First-principles data

Task: estimate the GLLB-SC result for Ta₃VO₁₀ (Pm) (remark: doubtful).
Answer: CBM effective mass 3.03 mₑ

Task: estimate the PET-MAD-S 1.6+D3(BJ) (machine-learned potential) result for K₄Ag₂AsBi (Amm2) (+3% biaxial strain in the (001) plane, other dimensions held).
Answer: E(ε) − E(0) 7.050 meV per atom and mean in-plane stress (negative in compression) 1.056 GPa

Task: estimate the PBE result for TiAl (R3̄m).
Answer: density of states within about 0.2 eV of the Fermi energy 1.109 states/eV per atom and average electron speed at the Fermi level 2.766 10⁵ m/s

Q: What does r2SCAN give for AuAgSn3 (C2)?
A: The unit-cell parameter a is 11.77 Å, the length of lattice vector b is 6.435 Å, the lattice parameter c is 6.301 Å, the ρ_calc is 9.222 g/cc, the average nearest-neighbour interatomic distance is 2.825 Å and the cell angle beta (conventional cell) is 94.10 °.

Q: What does PBE give for FeCo2Ni (C2/m) (+3% uniaxial strain along [010])?
A: The maximum first-shell bond length around nickel is 2.570 Å and the mean strain normal to the load axis is -1.003 %.

Q: What does PBE+D3(BJ) give for Ti3MoS7Se (P3m1) (+3.6% uniaxial strain along [11-20], other dimensions held)?
A: The E(ε) − E(0) is 10.68 meV per atom and the uniaxial stress (tension positive) is 5.277 GPa.

Q: What does PBE give for Pb2GaNbO6 (Amm2)?
A: The volume per atom is 13.4 Å^3/atom.

Task: estimate the PBE+U result for CuSb2VO6 (P21/c).
Answer: computed lowest unoccupied minus highest occupied band energy on the Brillouin-zone sampling grid (can exceed the band gap, 0 if smaller than 0.1 eV) 0.92 eV